Relaxed structures from a DFT study of these cases:
- (tert-butylimido)tris(dimethylamido)tantalum adsorbed on a full inhibitor layer of (dimethylamino)trimethylsilane (bound by SiMe3(NMe2) → SiC5H14N* + ½ H2; 2.0 per nm²) on bare Mo(110)
- the reaction Ta(NtBu)(NMe2)3 → C10H26N4Ta* + H* (by C-H scission; Ta(NtBu)(NMe2)3 = (tert-butylimido)tris(dimethylamido)tantalum) at a full inhibitor layer of (dimethylamino)trimethylsilane (bound by SiMe3(NMe2) → SiC5H14N* + ½ H2; 2.0 per nm²) on bare Mo(110)
- the reaction Ta(NtBu)(NMe2)3 → Ta(NtBu)(NMe2)2* + NMe2* (Ta(NtBu)(NMe2)3 = (tert-butylimido)tris(dimethylamido)tantalum) at a full inhibitor layer of (dimethylamino)trimethylsilane (bound by SiMe3(NMe2) → SiC5H14N* + ½ H2; 2.0 per nm²) on bare Mo(110)
- the reaction [C5H14NSi]* + Ta(NtBu)(NMe2)3 → NMe2* + [C5H14NSi]Ta(NtBu)(NMe2)2* (Ta(NtBu)(NMe2)3 = (tert-butylimido)tris(dimethylamido)tantalum) at a full inhibitor layer of (dimethylamino)trimethylsilane (bound by SiMe3(NMe2) → SiC5H14N* + ½ H2; 2.0 per nm²) on bare Mo(110)
- (tert-butylimido)tris(dimethylamido)tantalum adsorbed on a full inhibitor layer of (dimethylamino)trimethylsilane (bound by SiMe3(NMe2) → SiC5H14N* + ½ H2; 2.0 per nm²), less one molecule per cell, on bare Mo(110)
- the reaction Ta(NtBu)(NMe2)3 → Ta(NtBu)(NMe2)2* + NMe2* (Ta(NtBu)(NMe2)3 = (tert-butylimido)tris(dimethylamido)tantalum) at a full inhibitor layer of (dimethylamino)trimethylsilane (bound by SiMe3(NMe2) → SiC5H14N* + ½ H2; 2.0 per nm²), less one molecule per cell, on bare Mo(110)

They can include metastable forms and reference structures, such as a clean host or a free molecule. Learned potentials proposed many of the starting structures, and made any amorphous part.

A slab (C25H69Mo88N7Si3Ta, net moment 0.9 μB), relaxed in r2SCAN+rVV10 with the first 44 atoms held:
193
Lattice="12.9631 0 0 -6.1003 11.8623 0 0 0 30" pbc="T T F"
Mo 6.482 0 6
Mo 9.15 0.539 6
Mo 11.819 1.078 6
Mo 1.525 1.618 6
Mo 4.194 2.157 6
Mo 6.863 2.696 6
Mo 9.532 3.235 6
Mo -0.762 3.774 6
Mo 1.906 4.314 6
Mo 4.575 4.853 6
Mo 7.244 5.392 6
Mo -3.05 5.931 6
Mo -0.381 6.47 6
Mo 2.288 7.01 6
Mo 4.957 7.549 6
Mo 7.625 8.088 6
Mo -2.669 8.627 6
Mo 0 9.166 6
Mo 2.669 9.706 6
Mo 5.338 10.245 6
Mo -4.957 10.784 6
Mo -2.288 11.323 6
Mo 0 0 8.223
Mo 2.669 0.539 8.223
Mo 5.338 1.078 8.223
Mo 8.007 1.618 8.223
Mo 10.676 2.157 8.223
Mo 0.381 2.696 8.223
Mo 3.05 3.235 8.223
Mo 5.719 3.774 8.223
Mo 8.388 4.314 8.223
Mo -1.906 4.853 8.223
Mo 0.763 5.392 8.223
Mo 3.431 5.931 8.223
Mo 6.1 6.47 8.223
Mo 8.769 7.01 8.223
Mo -1.525 7.549 8.223
Mo 1.144 8.088 8.223
Mo 3.813 8.627 8.223
Mo 6.482 9.166 8.223
Mo -3.813 9.706 8.223
Mo -1.144 10.245 8.223
Mo 1.525 10.784 8.223
Mo 4.194 11.323 8.223
Mo 6.485 0.01 10.446
Mo -0.759 3.764 10.414
Mo 4.96 7.541 10.449
Mo 7.601 8.096 10.437
Mo 5.334 10.222 10.442
Mo 9.146 0.539 10.451
Mo 11.823 1.08 10.454
Mo 1.539 1.621 10.465
Mo 4.169 2.134 10.492
Mo 6.871 2.716 10.468
Mo 9.531 3.235 10.472
Mo 1.903 4.312 10.462
Mo 4.579 4.857 10.452
Mo 7.246 5.395 10.474
Mo 9.893 5.92 10.47
Mo -0.391 6.462 10.47
Mo 2.306 7.032 10.465
Mo -2.69 8.608 10.469
Mo -0.008 9.17 10.453
Mo 2.676 9.711 10.459
Mo -4.933 10.802 10.479
Mo -2.287 11.314 10.46
Mo 5.33 1.086 12.583
Mo 8.032 1.588 12.615
Mo 10.733 2.197 12.586
Mo 0.387 2.67 12.611
Mo 3.091 3.283 12.613
Mo 5.728 3.767 12.597
Mo -1.931 4.836 12.577
Mo 0.768 5.407 12.577
Mo 3.455 5.952 12.589
Mo 6.134 6.448 12.592
Mo 8.817 6.926 12.629
Mo 1.154 8.128 12.595
Mo 6.477 9.143 12.554
Mo -3.831 9.682 12.564
Mo -1.15 10.261 12.555
Mo 1.508 10.751 12.622
Mo 4.184 11.377 12.565
Mo 6.817 11.848 12.568
Mo -1.529 7.596 12.661
Mo 3.783 8.632 12.737
Mo 8.344 4.201 12.8
Mo 2.662 0.556 12.873
H 0.114 6.985 13.713
C 1.953 2.352 14.395
C -2.673 6.384 14.357
C 2.596 11.612 14.394
H 9.804 0.055 14.476
H -1.988 5.466 14.513
H 0.93 2.847 14.561
H 2.654 3.185 14.692
H 8.209 0.64 14.848
H -2.033 7.183 14.819
H 5.983 8.839 15.016
H -3.432 9.463 14.963
N 3.887 9.046 15.119
H -1.402 10.649 15.115
N 8.545 4.206 15.236
H 5.42 10.514 15.176
N -3.303 11.555 15.22
H -4.991 10.285 15.257
H 4.74 0.53 15.42
H 12.524 0.539 15.437
H 9.292 2.234 15.356
H 10.541 3.472 15.392
H 6.757 6.816 15.354
H 0.579 8.813 15.376
H 6.455 4.506 15.464
H 1.479 5.503 15.458
H 4.451 7.052 15.491
H 2.71 7.328 15.486
C 5.241 9.49 15.503
C -3.937 10.272 15.529
H 6.984 2.829 15.58
H 3.665 4.68 15.633
C -1.899 11.47 15.649
C 9.535 3.225 15.74
Si 9.058 5.884 15.668
Si 2.639 10.248 15.669
Si 1.952 1.152 15.81
C 7.243 3.857 15.85
C 3.666 7.748 15.79
C 7.557 6.902 16.091
H 7.828 7.958 16.154
C 1.075 9.367 16.176
C 0.195 0.76 16.303
H 0.882 4.165 16.454
C 1.279 5.188 16.495
H 0.372 10.121 16.544
H 5.395 9.414 16.59
H -3.834 10.017 16.597
C 3.637 4.858 16.704
H -1.83 11.265 16.729
H -0.225 1.653 16.781
H 9.526 3.187 16.838
H 7.287 3.938 16.947
H 0.499 5.851 16.885
H 3.689 7.853 16.886
H 1.296 8.685 17.005
H -5.972 11.8 17.02
H 7.178 6.593 17.071
H 4.166 11.639 17.107
H 3.856 2.068 17.169
H -2.004 5.287 17.205
H 4.552 4.888 17.279
N 2.489 5.268 17.31
C -2.96 5.808 17.299
C 3.284 11.014 17.268
C 2.831 1.742 17.353
H -2.751 6.834 17.618
H 2.501 11.652 17.691
H 2.304 2.59 17.796
H 3.532 10.262 18.023
H 2.852 0.938 18.097
H 9.427 5.33 18.098
H -0.64 8.104 18.418
H 5.644 7.654 18.48
H -0.06 4.179 18.852
H 6.167 5.217 18.931
H -0.586 6.412 18.917
Ta 2.25 5.883 19.232
C -0.296 7.425 19.212
H 1.198 9.629 19.2
N 1.136 7.531 19.416
H 0.463 2.65 19.558
C 5.673 7.83 19.557
C 0.293 3.713 19.78
H 6.698 8.085 19.842
H 5.028 8.682 19.783
N 3.865 6.254 19.862
C 1.502 8.844 19.905
C 6.131 5.407 20.006
H 2.58 8.906 20.046
H -0.853 7.666 20.129
N 1.503 4.35 20.266
C 5.189 6.58 20.305
H 7.145 5.623 20.353
H -0.525 3.777 20.511
H 5.776 4.501 20.5
H 1.012 9.059 20.866
H 2.243 2.634 21.241
C 2.016 3.69 21.447
H 2.929 4.179 21.782
C 5.167 6.855 21.813
H 4.479 7.673 22.035
H 6.163 7.127 22.173
H 1.286 3.714 22.268
H 4.832 5.969 22.355

A slab (C25H69Mo88N7Si3Ta), relaxed in r2SCAN+rVV10 with the first 44 atoms held:
193
Lattice="12.9631 0 0 -6.1003 11.8623 0 0 0 30" pbc="T T F"
Mo 6.482 0 6
Mo 9.15 0.539 6
Mo 11.819 1.078 6
Mo 1.525 1.618 6
Mo 4.194 2.157 6
Mo 6.863 2.696 6
Mo 9.532 3.235 6
Mo -0.762 3.774 6
Mo 1.906 4.314 6
Mo 4.575 4.853 6
Mo 7.244 5.392 6
Mo -3.05 5.931 6
Mo -0.381 6.47 6
Mo 2.288 7.01 6
Mo 4.957 7.549 6
Mo 7.625 8.088 6
Mo -2.669 8.627 6
Mo 0 9.166 6
Mo 2.669 9.706 6
Mo 5.338 10.245 6
Mo -4.957 10.784 6
Mo -2.288 11.323 6
Mo 0 0 8.223
Mo 2.669 0.539 8.223
Mo 5.338 1.078 8.223
Mo 8.007 1.618 8.223
Mo 10.676 2.157 8.223
Mo 0.381 2.696 8.223
Mo 3.05 3.235 8.223
Mo 5.719 3.774 8.223
Mo 8.388 4.314 8.223
Mo -1.906 4.853 8.223
Mo 0.763 5.392 8.223
Mo 3.431 5.931 8.223
Mo 6.1 6.47 8.223
Mo 8.769 7.01 8.223
Mo -1.525 7.549 8.223
Mo 1.144 8.088 8.223
Mo 3.813 8.627 8.223
Mo 6.482 9.166 8.223
Mo -3.813 9.706 8.223
Mo -1.144 10.245 8.223
Mo 1.525 10.784 8.223
Mo 4.194 11.323 8.223
Mo 11.812 1.079 10.44
Mo 4.213 2.146 10.434
Mo -0.743 3.761 10.44
Mo 4.968 7.545 10.445
Mo 0 9.18 10.447
Mo -4.975 10.794 10.422
Mo 9.141 0.533 10.461
Mo 1.548 1.627 10.476
Mo 6.88 2.71 10.471
Mo 9.528 3.239 10.465
Mo 1.91 4.315 10.464
Mo 4.571 4.837 10.46
Mo 7.246 5.392 10.472
Mo 9.905 5.91 10.463
Mo -0.388 6.471 10.456
Mo 2.298 7.031 10.463
Mo 7.634 8.12 10.458
Mo -2.672 8.622 10.474
Mo 2.678 9.711 10.468
Mo 5.331 10.222 10.46
Mo -2.316 11.295 10.486
Mo 0.373 11.854 10.451
Mo 12.936 0.014 12.572
Mo 2.647 0.544 12.568
Mo 5.307 1.109 12.58
Mo 8.01 1.629 12.598
Mo 10.699 2.222 12.602
Mo 0.331 2.658 12.603
Mo 5.665 3.775 12.575
Mo -1.975 4.852 12.599
Mo 0.841 5.387 12.62
Mo 3.488 5.989 12.561
Mo 6.131 6.46 12.587
Mo 8.786 6.976 12.562
Mo -1.428 7.527 12.589
Mo 1.171 8.086 12.582
Mo 6.515 9.186 12.563
Mo -1.106 10.261 12.601
Mo 4.175 11.39 12.582
Mo 2.993 3.258 12.696
Mo 3.791 8.611 12.744
Mo 1.531 10.748 12.662
Mo 8.311 4.228 12.798
Mo -3.834 9.696 12.809
C -2.545 6.322 14.313
C 1.434 3.731 14.405
H -3.471 6.985 14.487
C 2.655 11.473 14.494
H 0.525 3.077 14.614
H 0.988 4.782 14.574
H 3.751 11.805 14.558
H -1.728 6.955 14.74
N -3.415 9.807 14.806
H -1.419 10.521 14.784
H 8.257 0.489 14.944
H 3.426 1.083 15.088
H 5.951 8.518 15.102
H -1.58 8.792 15.215
N 3.873 8.845 15.189
H 5.481 10.222 15.242
H 0.838 0.924 15.304
N 8.349 4.492 15.253
H 6.353 5.151 15.289
C -2.075 9.767 15.303
H 11.095 2.823 15.364
H 7.534 6.452 15.353
H 0.673 8.624 15.442
H 4.754 3.255 15.464
H 4.371 6.836 15.455
H 2.633 7.15 15.458
H 7.609 10.081 15.508
H 8.811 2.46 15.601
H 7.085 2.837 15.574
Si 10.004 5.087 15.638
C 5.245 9.212 15.583
C 7.316 5.444 15.712
Si 2.684 10.098 15.738
H 4.337 4.92 15.783
C 3.598 7.531 15.796
C -4.419 9.619 15.827
C 8.066 3.197 15.899
Si 2.341 3.581 16.018
H 8.33 8.556 16.031
C -1.844 3.656 16.071
C 4.164 3.899 16.122
H -0.821 4.036 16.084
C 3.291 0.98 16.186
C 1.086 9.268 16.224
C 0.877 1.199 16.37
H 0.347 10.05 16.425
H -2.012 10.053 16.365
H -3.039 11.804 16.409
H 4.245 1.274 16.637
H 0.061 1.882 16.6
N 2.184 1.852 16.682
H 5.387 9.144 16.673
H 7.245 5.453 16.812
H -4.112 10.07 16.788
H 1.355 5.661 16.875
H 3.624 7.579 16.899
H 0.762 0.286 16.965
H 8.066 3.295 16.998
H 10.871 3.298 17.077
H 1.22 8.683 17.141
H 4.512 3.821 17.158
H 9.349 6.957 17.21
H 4.246 11.411 17.216
C 1.543 4.677 17.317
C -3.019 6.044 17.27
C 3.34 10.818 17.363
H -1.993 6.338 17.524
H 0.588 4.29 17.669
H 2.577 11.489 17.775
H 9.565 5.439 18.101
H 3.549 10.058 18.122
H 2.19 4.819 18.187
H -1.454 11.444 18.482
H 5.366 1.638 18.58
H 11.453 1.599 18.572
H -2.258 9.881 18.586
Ta 2.432 1.555 18.816
H 5.757 3.314 18.944
H -0.929 3.982 19.133
C -2.135 10.846 19.094
C 5.24 2.425 19.329
H -4.527 9.714 19.345
N -3.424 11.503 19.267
C 11.558 1.354 19.629
N 0.928 2.019 19.608
N 3.835 2.714 19.579
H 11.816 0.297 19.709
C -4.357 10.618 19.944
H 10.592 1.507 20.117
H 4.118 4.746 20.053
H -1.649 10.66 20.06
H -5.311 11.117 20.095
H 5.751 2.103 20.245
C -0.74 3.706 20.171
C -0.33 2.233 20.279
C 3.688 3.835 20.49
H 0.046 4.355 20.562
H -1.654 3.885 20.742
H 2.635 4.01 20.701
H -3.966 10.302 20.92
H 4.213 3.643 21.435
H 0.153 0.812 21.847
C -0.16 1.854 21.755
H 0.599 2.482 22.223
H 11.861 1.983 22.293

A slab (C25H69Mo88N7Si3Ta), relaxed in r2SCAN+rVV10 with the first 44 atoms held:
193
Lattice="12.9631 0 0 -6.1003 11.8623 0 0 0 30" pbc="T T F"
Mo 6.482 0 6
Mo 9.15 0.539 6
Mo 11.819 1.078 6
Mo 1.525 1.618 6
Mo 4.194 2.157 6
Mo 6.863 2.696 6
Mo 9.532 3.235 6
Mo -0.762 3.774 6
Mo 1.906 4.314 6
Mo 4.575 4.853 6
Mo 7.244 5.392 6
Mo -3.05 5.931 6
Mo -0.381 6.47 6
Mo 2.288 7.01 6
Mo 4.957 7.549 6
Mo 7.625 8.088 6
Mo -2.669 8.627 6
Mo 0 9.166 6
Mo 2.669 9.706 6
Mo 5.338 10.245 6
Mo -4.957 10.784 6
Mo -2.288 11.323 6
Mo 0 0 8.223
Mo 2.669 0.539 8.223
Mo 5.338 1.078 8.223
Mo 8.007 1.618 8.223
Mo 10.676 2.157 8.223
Mo 0.381 2.696 8.223
Mo 3.05 3.235 8.223
Mo 5.719 3.774 8.223
Mo 8.388 4.314 8.223
Mo -1.906 4.853 8.223
Mo 0.763 5.392 8.223
Mo 3.431 5.931 8.223
Mo 6.1 6.47 8.223
Mo 8.769 7.01 8.223
Mo -1.525 7.549 8.223
Mo 1.144 8.088 8.223
Mo 3.813 8.627 8.223
Mo 6.482 9.166 8.223
Mo -3.813 9.706 8.223
Mo -1.144 10.245 8.223
Mo 1.525 10.784 8.223
Mo 4.194 11.323 8.223
Mo 6.479 0.002 10.446
Mo 4.215 2.147 10.434
Mo -0.743 3.759 10.443
Mo -0.389 6.47 10.447
Mo 4.974 7.55 10.447
Mo -0.009 9.171 10.438
Mo -4.972 10.795 10.428
Mo 9.148 0.537 10.462
Mo 11.813 1.076 10.452
Mo 1.545 1.626 10.484
Mo 6.879 2.721 10.467
Mo 9.525 3.235 10.468
Mo 1.911 4.313 10.46
Mo 4.57 4.843 10.461
Mo 7.245 5.394 10.472
Mo 9.905 5.904 10.466
Mo 2.301 7.035 10.464
Mo 7.637 8.117 10.458
Mo -2.68 8.618 10.469
Mo 2.688 9.713 10.461
Mo 5.336 10.223 10.458
Mo -2.32 11.293 10.48
Mo 12.936 0 12.582
Mo 2.658 0.539 12.571
Mo 5.303 1.108 12.571
Mo 8.052 1.631 12.626
Mo 10.711 2.217 12.603
Mo 0.338 2.651 12.621
Mo 5.673 3.774 12.572
Mo -1.971 4.852 12.602
Mo 0.841 5.387 12.608
Mo 3.492 6 12.555
Mo 6.123 6.474 12.596
Mo 8.779 6.978 12.555
Mo -1.431 7.524 12.58
Mo 1.158 8.07 12.583
Mo 6.514 9.194 12.558
Mo -1.114 10.245 12.59
Mo 1.45 10.742 12.577
Mo 4.141 11.367 12.618
Mo 2.991 3.282 12.686
Mo 8.316 4.22 12.811
Mo 3.807 8.658 12.761
Mo -3.815 9.686 12.839
C -2.533 6.359 14.319
C 1.444 3.779 14.41
C 2.585 11.625 14.36
H 0.958 4.822 14.548
H -3.455 7.022 14.485
H 1.582 11.093 14.549
H 0.558 3.103 14.638
H -1.721 7.003 14.737
H -1.34 9.233 14.717
H 8.469 0.784 14.754
N -3.401 9.709 14.839
H 3.464 1.372 14.965
N 3.699 8.96 15.239
H 11.127 2.889 15.313
N 8.36 4.544 15.263
H 6.372 5.23 15.277
H 7.568 6.518 15.318
H 2.642 7.139 15.353
H 1.614 8.569 15.362
H 5.806 8.901 15.446
H 7.609 10.133 15.443
H 5.902 11.372 15.433
H 0.911 1.084 15.474
C -2.106 9.556 15.451
H 7.09 2.906 15.65
H 4.787 3.644 15.572
Si 10.019 5.131 15.646
H 4.174 5.27 15.553
H 4.998 7.342 15.579
H 8.814 2.527 15.673
C 7.338 5.519 15.696
C 2.558 8.159 15.737
Si 3.512 10.713 15.685
C 4.924 8.398 15.844
C -4.427 9.74 15.857
H -1.728 10.492 15.892
C 8.074 3.274 15.954
Si 2.344 3.761 16.035
C 3.428 1.204 16.064
C -1.835 3.691 16.054
H -0.814 4.072 16.107
C 4.107 4.322 16.093
H -2.108 8.789 16.246
C 5.139 11.464 16.206
H 3.231 0.151 16.251
H 8.33 8.73 16.256
H 11.072 0.672 16.369
H 4.422 1.483 16.435
C 1.048 1.357 16.53
N 2.367 2.035 16.71
H -4.132 10.361 16.722
H 0.245 2.02 16.846
H 7.262 5.554 16.795
H 2.533 8.136 16.837
H 1.135 5.718 16.917
H 4.912 8.493 16.944
H 10.859 3.289 17.038
H 8.094 3.408 17.049
H 1.009 0.441 17.128
H 4.435 4.479 17.125
H 1.413 10.486 17.057
H 5.502 11.026 17.142
H -3.592 6.984 17.244
C 2.446 10.79 17.248
C 1.443 4.76 17.349
C -3.032 6.048 17.299
H -2.013 6.292 17.62
H 2.43 11.832 17.587
H 0.548 4.271 17.736
H 5.79 1.991 18.107
H 9.481 5.429 18.082
H 2.834 10.183 18.071
H 2.1 4.972 18.197
H -1.635 10.18 18.238
H -0.898 11.777 18.248
H 6.108 3.688 18.431
Ta 2.918 1.728 18.783
C -1.523 11.095 18.83
C 5.724 2.764 18.879
H -0.926 2.88 18.868
N -2.825 11.675 19.13
H -3.798 9.812 19.183
H 12.071 1.161 19.284
N 4.358 2.951 19.348
C -0.9 2.172 19.698
H 6.392 2.478 19.701
N 1.518 2.146 19.772
H 4.619 4.982 19.827
C -3.68 10.712 19.801
H -0.979 10.844 19.75
H -4.664 11.14 19.979
H 0.451 4.548 20.213
H 11.153 2.302 20.288
C 4.282 4.048 20.296
C 0.343 2.407 20.562
H 3.259 4.18 20.637
H -3.252 10.4 20.763
C 0.37 3.859 21.055
H 4.927 3.862 21.165
H 0.223 0.424 21.45
H -0.542 4.089 21.61
H 1.222 4.019 21.72
C 0.328 1.462 21.769
H 1.258 1.558 22.332
H -0.509 1.704 22.429

A slab (C20H55Mo88N6Si2Ta), relaxed in r2SCAN+rVV10 with the first 44 atoms held:
172
Lattice="12.9631 0 0 -6.1003 11.8623 0 0 0 27.5" pbc="T T F"
Mo 6.482 0 6
Mo 9.15 0.539 6
Mo 11.819 1.078 6
Mo 1.525 1.618 6
Mo 4.194 2.157 6
Mo 6.863 2.696 6
Mo 9.532 3.235 6
Mo -0.762 3.774 6
Mo 1.906 4.314 6
Mo 4.575 4.853 6
Mo 7.244 5.392 6
Mo -3.05 5.931 6
Mo -0.381 6.47 6
Mo 2.288 7.01 6
Mo 4.957 7.549 6
Mo 7.625 8.088 6
Mo -2.669 8.627 6
Mo 0 9.166 6
Mo 2.669 9.706 6
Mo 5.338 10.245 6
Mo -4.957 10.784 6
Mo -2.288 11.323 6
Mo 0 0 8.223
Mo 2.669 0.539 8.223
Mo 5.338 1.078 8.223
Mo 8.007 1.618 8.223
Mo 10.676 2.157 8.223
Mo 0.381 2.696 8.223
Mo 3.05 3.235 8.223
Mo 5.719 3.774 8.223
Mo 8.388 4.314 8.223
Mo -1.906 4.853 8.223
Mo 0.763 5.392 8.223
Mo 3.431 5.931 8.223
Mo 6.1 6.47 8.223
Mo 8.769 7.01 8.223
Mo -1.525 7.549 8.223
Mo 1.144 8.088 8.223
Mo 3.813 8.627 8.223
Mo 6.482 9.166 8.223
Mo -3.813 9.706 8.223
Mo -1.144 10.245 8.223
Mo 1.525 10.784 8.223
Mo 4.194 11.323 8.223
Mo 11.82 1.089 10.438
Mo -0.758 3.755 10.412
Mo 4.564 4.838 10.447
Mo 4.96 7.55 10.445
Mo 7.605 8.103 10.432
Mo 6.476 0.005 10.461
Mo 9.137 0.522 10.461
Mo 1.532 1.624 10.468
Mo 4.188 2.138 10.466
Mo 6.875 2.706 10.47
Mo 9.534 3.237 10.455
Mo 1.895 4.309 10.464
Mo 7.244 5.399 10.479
Mo 9.891 5.925 10.457
Mo -0.367 6.483 10.481
Mo 2.302 7.037 10.465
Mo -2.675 8.616 10.47
Mo 0.018 9.188 10.488
Mo 2.644 9.696 10.479
Mo 5.313 10.23 10.466
Mo -4.945 10.795 10.461
Mo -2.278 11.319 10.455
Mo -0.004 0.026 12.547
Mo 8.008 1.649 12.541
Mo 0.769 5.397 12.536
Mo 6.134 6.448 12.546
Mo 4.213 11.334 12.546
Mo 5.323 1.082 12.594
Mo 10.688 2.186 12.563
Mo 3.012 3.286 12.634
Mo 5.683 3.766 12.583
Mo -1.942 4.831 12.551
Mo 3.435 5.932 12.557
Mo 8.815 6.95 12.634
Mo -1.535 7.591 12.601
Mo 6.545 9.157 12.576
Mo -3.796 9.699 12.576
Mo -1.126 10.237 12.577
Mo 2.646 0.518 12.701
Mo 0.394 2.664 12.655
Mo 3.845 8.575 12.717
Mo 8.315 4.257 12.773
Mo 1.138 8.131 12.832
Mo 1.533 10.793 12.81
C -2.626 6.324 14.295
H -1.887 5.426 14.417
C 1.494 3.183 14.567
H 9.918 0.526 14.69
H 2.583 3.501 14.67
H -1.987 7.143 14.703
N 4.388 8.492 14.917
H 6.49 8.695 14.873
H 4.687 0.309 14.997
H 0.979 4.042 15.019
H 5.364 6.631 14.992
H 5.598 10.228 14.977
H 12.326 0.43 15.146
N 2.611 0.533 15.144
N 0.806 7.936 15.113
N 2.044 11.246 15.083
H 8.521 2.231 15.217
N 8.39 4.312 15.227
H 3.627 6.531 15.228
H -0.677 9.45 15.201
H 4.171 1.966 15.339
H 10.088 3.039 15.309
H 1.757 6.061 15.272
Ta 2.461 9.226 15.296
C 5.6 9.196 15.321
H -2.993 10.35 15.303
H 6.514 3.375 15.437
H -4.728 10.689 15.354
H 6.456 5.133 15.503
C 4.505 7.138 15.462
C 3.358 11.763 15.486
C 3.971 0.917 15.566
H 6.853 0.97 15.647
H 0.017 6.037 15.574
Si 1.416 1.754 15.739
C 9.055 3.072 15.664
Si 9.301 5.791 15.739
C 0.937 6.615 15.732
C -3.752 11.046 15.685
H 4.066 10.955 15.717
C 7.031 4.266 15.811
C -0.297 8.63 15.814
H 0.082 11.219 15.821
H 7.281 7.228 15.891
C 0.989 11.802 15.935
C -0.243 0.946 16.027
H -1.127 7.942 16.001
H 11.998 1.733 16.272
H 9.398 0.488 16.407
H 5.748 9.165 16.413
C 8.183 7.081 16.475
H 8.717 8.037 16.491
H 4.13 0.736 16.639
H 4.648 7.158 16.55
H 9.033 2.96 16.758
H -1.721 4.591 16.813
H 1.121 6.698 16.813
H 0.037 9.006 16.788
H -3.708 11.04 16.786
H 12.76 0.25 16.871
H 7.071 4.219 16.91
H 1.291 11.768 16.988
C -2.499 5.288 17.134
N 2.562 9.17 17.117
H 2.888 2.897 17.431
C 1.965 2.313 17.453
H -2 6.184 17.517
H 7.906 6.826 17.501
H 1.184 2.954 17.875
H 9.93 4.835 17.974
H 2.107 1.48 18.148
C 2.698 9.164 18.543
H 4.394 10.518 18.497
H 3.059 7.025 18.633
H 4.533 8.006 18.605
H 2.836 11.326 18.732
H 0.794 8.194 18.937
H 0.709 9.963 18.893
C 3.516 7.947 18.999
C 3.423 10.443 18.994
C 1.316 9.112 19.213
H 3.574 7.898 20.09
H 3.584 10.444 20.075
H 1.407 9.143 20.302
